Simulation summary

With r2SCAN+rVV10, we obtain for S_Se in free-standing monolayer InSe a most stable charge with Fermi level in mid gap of 0.00 e. Calculations on perovskite LaScO3 ((110) film at +2% biaxial strain, space group Pnma, pseudocubic axes a ≤ b, single domain at 0 K and fixed strain) with DFT-LDA (remark: not checked against measurements) yield a lowest principal static permittivity of 28.3, a middle principal static permittivity of 31.4 and a highest principal static permittivity of 35.4. Calculations on the band of the antisymmetric N-H stretch of weakly hydrogen-bonded NH2 bonded to Si (one mode per cell) at the reacting site after the step N-MoCl4* + NH3 → N-MoCl3(NH2)* + HCl (earlier: MoCl5 binds at N-H and loses Cl as HCl; one surface proton had also moved) on (0001) surface of β-Si3N4 bearing 6.0 NH2 and 6.0 NH per square nanometer (1.5 nm² cell) with r2SCAN+rVV10 (remark: such values missed their lab check in r2SCAN+rVV10; the product may have lower forms) yield a harmonic wavenumber of 3568 cm-1 and a harmonic wavenumber with D in place of H of 2628 cm-1. Calculations on an O atom (bonded to 2 In and 2 Zn; 2.82 Å from the defect) at an O vacancy holding one H (charge +1; as H on metal; the missing O was bonded to 2 In and 1 Zn; nearest metals Zn at 1.8 Å, In at 2.0 Å, In at 2.3 Å, In at 3.3 Å and Zn at 3.5 Å) in In-Ga-Zn oxide (amorphous, 2:1:3 metal atomic ratio) with r2SCAN meta-GGA (remark: not checked against measurements; a learned potential made the glass; without the cell's charged background, about 0.2 eV higher per unit of positive charge; with the core hole its sign may differ) yield an initial-state O 1s binding-energy shift (relative to its element's mean in the defect-free film) of 0.06 eV and an initial-state O 1s binding-energy shift (relative to the same atom without the defect) of 0.21 eV. Calculations on the aqueous cleavage of the Si-O bond of SiF3-OSO2OH (a cluster model of SiO2 in sulfuric acid) by F⁻ (3 further explicit waters, etchant at 1 mol/L, associative path) with PBE0-D3(BJ)/SMD//B3LYP-D4 (remark: this method missed its lab check; in ωB97M-V/SMD it lies below a neighboring minimum, so is no barrier from that side) yield a Gibbs energy of the third transition state relative to the separated reactants (2 H transfers, 25 °C) of -109.7 kJ/mol. With PBEsol ΔSCF on r2SCAN+rVV10 geometries, we obtain for a C atom (in C2H6NSi; bonded to 3 H and N) of the adsorbed product of the step O-SiH(NMe2)2* → O-SiH(NMeCH2)* + HNMe2 (earlier: SiH(NMe2)3 binds at O-H and loses NMe2 as HNMe2) on α-cristobalite SiO2(101) with 4.9 single silanols per nm² (coverage 0.61 per nm²) (remark: not checked against measurements; the product may have lower forms) a core-level C 1s binding-energy shift (relative to C bonded to 3 H and N in gaseous SiH(NMe2)3) of 0.27 eV. Calculations on an In atom (bonded to 5 O and 1 H; to 5 O without the defect; 2.10 Å from the defect) at interstitial H (charge -1; as H on metal; nearest metals Zn at 1.6 Å, In at 2.1 Å, Zn at 2.6 Å, Zn at 2.7 Å and Zn at 3.1 Å) in amorphous In-Ga-Zn oxide (In:Ga:Zn = 3:1:2) with r2SCAN meta-GGA (remark: such values missed their lab check, which had only other elements; a learned potential made the glass; usually not the lowest form at this charge) yield a quadrupole coupling C_Q of ¹¹⁵In of -114 MHz and a field-gradient asymmetry η of 0.60. Calculations on the reaction chd* → cyclo[CH2CHCHCHCHCH]* + H* on Si-terminated C54-TiSi2(111) (chd: 1,3-cyclohexadiene) with rev-vdW-DF2 yield a C-H distance in the transition state (breaking bond) of 1.54 Å, a magnitude of the transition state's imaginary frequency (rigid slab) of 850 cm-1, a net Bader charge on the adsorbate in the transition state of -0.77 e and a zero-point correction to the forward barrier of -0.17 eV.